Calculated properties

formula  system  functional  remark  result
non-crystalline In–Ga–Zn oxide with [In]:[Ga]:[Zn] = 2:1:3  Zn atom (bonded to 4 O at 1.93 to 2.10 Å), defect-free quenched configuration #3  r2SCAN  such values missed their lab check; a learned potential made the glass  C_Q (e²qQ/h) of ⁶⁷Zn 18.2 MHz; quadrupolar asymmetry 0.10
non-crystalline In–Ga–Zn oxide with [In]:[Ga]:[Zn] = 5:1:3  Zn atom (bonded to 5 O; 3.41 Å from the defect) at interstitial H (charge +1; as a hydroxyl; nearest metals Ga at 2.5 Å, In at 2.6 Å, In at 2.6 Å, In at 2.9 Å and In at 3.1 Å)  r2SCAN  such values missed their lab check; a learned potential made the glass  C_Q (e²qQ/h) of ⁶⁷Zn -14.0 MHz; quadrupolar asymmetry 0.85
amorphous Ga-Zn mixed oxide with a molar Ga-to-Zn ratio of 1:5  Zn atom (bonded to 4 O at 1.90 to 2.02 Å), defect-free quenched configuration #6  r2SCAN  such values missed their lab check; a learned potential made the glass  C_Q (e²qQ/h) of ⁶⁷Zn 18.0 MHz; quadrupolar asymmetry 0.68
non-crystalline In–Ga–Zn oxide with [In]:[Ga]:[Zn] = 1:3:6  Zn atom (with a share of the trapped electrons; neighbours O at 1.89, 2.04 and 2.14 Å; nearest metal Zn at 2.39 Å; 3.36 Å from the defect) at interstitial H (charge -1; as a hydroxyl; nearest metals Zn at 2.2 Å, Zn at 2.4 Å, Ga at 2.4 Å, Zn at 2.7 Å and Zn at 2.8 Å)  r2SCAN  such values missed their lab check; a learned potential made the glass; metals trap two of the electrons, and in HSE06 such forms are almost never as stable as charge +1; includes a lasting rearrangement of the glass; the sign means little, as η is near 1  C_Q (e²qQ/h) of ⁶⁷Zn -22.8 MHz; quadrupolar asymmetry 0.93
amorphous In-Zn mixed oxide with a molar In-to-Zn ratio of 1:5  Zn atom (bonded to 4 O; 3.56 Å from the defect) at an O vacancy holding one H (charge -1; as H on metal; the missing O was bonded to 1 In and 3 Zn; nearest metals Zn at 1.6 Å, Zn at 1.9 Å, In at 2.1 Å, Zn at 2.5 Å and Zn at 3.1 Å)  r2SCAN  such values missed their lab check; a learned potential made the glass; it may ionize in a larger cell; metals trap two of the electrons, and in HSE06 such forms are almost never as stable as charge +1  C_Q (e²qQ/h) of ⁶⁷Zn 15.7 MHz; quadrupolar asymmetry 0.38
amorphous Ga-Zn mixed oxide with a molar Ga-to-Zn ratio of 1:2  Zn atom (bonded to 4 O at 1.95 to 2.00 Å), defect-free quenched configuration #6  HSE06 on r²SCAN geometries  such values missed their lab check; a learned potential made the glass; the sign means little, as η is near 1  C_Q (e²qQ/h) of ⁶⁷Zn -18.0 MHz
amorphous In-Zn oxide (In:Zn = 2:1)  Zn atom (bonded to 4 O; 3.57 Å from the defect) at an O vacancy holding one H (charge +1; as H on metal; the missing O was bonded to 4 In and 1 Zn; nearest metals Zn at 2.1 Å, In at 2.3 Å, In at 2.3 Å, In at 2.5 Å and In at 2.7 Å)  LAK on r²SCAN geometries  such values missed their lab check; a learned potential made the glass  C_Q (e²qQ/h) of ⁶⁷Zn -25.9 MHz
non-crystalline In–Ga–Zn oxide with [In]:[Ga]:[Zn] = 1:4:1  Zn atom (bonded to 5 O at 1.97 to 2.10 Å), defect-free quenched configuration #7  r2SCAN  such values missed their lab check; a learned potential made the glass  C_Q (e²qQ/h) of ⁶⁷Zn 10.5 MHz; quadrupolar asymmetry 0.77
reduced-density amorphous InGaZnO4 (ρ = 4.75 g cm⁻³)  Zn atom (bonded to 4 O; 3.77 Å from the defect) at an O vacancy holding one H (charge -1; as H on metal; the missing O was bonded to 3 In; nearest metals In at 1.7 Å, In at 1.7 Å, In at 2.2 Å, Zn at 3.1 Å and Zn at 3.3 Å)  LAK on r²SCAN geometries  such values missed their lab check; a learned potential made the glass; it may ionize in a larger cell; metals trap two of the electrons, and in HSE06 such forms are almost never as stable as charge +1  C_Q (e²qQ/h) of ⁶⁷Zn 32.3 MHz
amorphous Ga-Zn mixed oxide with a molar Ga-to-Zn ratio of 1:1  Zn atom (bonded to 4 O; 3.67 Å from the defect) at an O vacancy (charge +2; the missing O was bonded to 1 Ga and 3 Zn; nearest metals Ga at 2.1 Å, Zn at 2.2 Å, Zn at 2.3 Å, Zn at 2.4 Å and Zn at 3.7 Å)  LAK on r²SCAN geometries  such values missed their lab check; a learned potential made the glass  C_Q (e²qQ/h) of ⁶⁷Zn 33.1 MHz
amorphous Ga-Zn oxide (Ga:Zn = 2:1)  Zn atom (bonded to 4 O at 1.91 to 2.11 Å), defect-free, quenched sample 7  r2SCAN  such values missed their lab check; a learned potential made the glass  C_Q (e²qQ/h) of ⁶⁷Zn 33.8 MHz; quadrupolar asymmetry 0.65
amorphous In-Zn mixed oxide with a molar In-to-Zn ratio of 1:3  Zn atom (bonded to 5 O at 2.04 to 2.12 Å), defect-free quenched configuration #7  HSE06 on r²SCAN geometries  such values missed their lab check; a learned potential made the glass  C_Q (e²qQ/h) of ⁶⁷Zn 11.5 MHz
amorphous In-Zn mixed oxide with a molar In-to-Zn ratio of 1:2  Zn atom (bonded to 4 O; 3.87 Å from the defect) at an O vacancy holding one H (charge +1; as H on metal; the missing O was bonded to 1 In and 3 Zn; nearest metals Zn at 1.9 Å, Zn at 1.9 Å, In at 2.4 Å, Zn at 2.8 Å and In at 3.0 Å)  HSE06 on r²SCAN geometries  such values missed their lab check; a learned potential made the glass; includes a lasting rearrangement of the glass  C_Q (e²qQ/h) of ⁶⁷Zn -21.4 MHz
amorphous Ga-Zn mixed oxide with a molar Ga-to-Zn ratio of 5:1  Zn atom (bonded to 4 O at 1.91 to 2.02 Å), defect-free quenched configuration #5  r2SCAN  such values missed their lab check; a learned potential made the glass  C_Q (e²qQ/h) of ⁶⁷Zn 19.3 MHz; quadrupolar asymmetry 0.12
non-crystalline In–Ga–Zn oxide with [In]:[Ga]:[Zn] = 1:1:2  Zn atom (bonded to 4 O; 3.31 Å from the defect) at interstitial H (charge +1; as a hydroxyl; nearest metals Ga at 2.5 Å, Zn at 2.6 Å, Ga at 2.7 Å, In at 2.7 Å and In at 2.8 Å)  HSE06 on r²SCAN geometries  such values missed their lab check; a learned potential made the glass; includes a lasting rearrangement of the glass; the sign means little, as η is near 1  C_Q (e²qQ/h) of ⁶⁷Zn -21.6 MHz
non-crystalline In–Ga–Zn oxide with [In]:[Ga]:[Zn] = 2:1:2  Zn atom (bonded to 4 O; 3.85 Å from the defect) at interstitial H (charge -1; as a hydroxyl; nearest metals In at 2.6 Å, In at 2.6 Å, Zn at 2.8 Å, In at 2.9 Å and Zn at 3.1 Å)  LAK on r²SCAN geometries  such values missed their lab check; a learned potential made the glass; it may ionize in a larger cell; metals trap two of the electrons, and in HSE06 such forms are almost never as stable as charge +1  C_Q (e²qQ/h) of ⁶⁷Zn -24.6 MHz
non-crystalline In–Ga–Zn oxide with [In]:[Ga]:[Zn] = 5:1:6  Zn atom (bonded to 4 O; to 5 O without the defect; 2.68 Å from the defect) at an O vacancy with one H 2.7 Å away (charge -1; as H on metal; the missing O was bonded to 2 In and 2 Zn; the metals nearest to the vacant site are In at 1.7 Å, Zn at 1.9 Å, In at 2.0 Å, Zn at 2.7 Å and Ga at 3.6 Å)  LAK on r²SCAN geometries  such values missed their lab check; a learned potential made the glass; it may ionize in a larger cell; metals trap two of the electrons, and in HSE06 such forms are almost never as stable as charge +1  C_Q (e²qQ/h) of ⁶⁷Zn -18.9 MHz